DFT results

Compound  Space group  System  Functional  Remark  Result
triclinic C3H6N8  P-1  (001)-plane biaxial strain: +2%, cell clamped out of plane  HSE06+D3(BJ)  doubtful  hole mass (harmonic mean over directions) 3.029 m_e
rhombohedral Zr5S8  R-3m  -  DFT-LDA  doubtful: it includes the strain energy of another functional's geometry  formation energy -1.81 eV/atom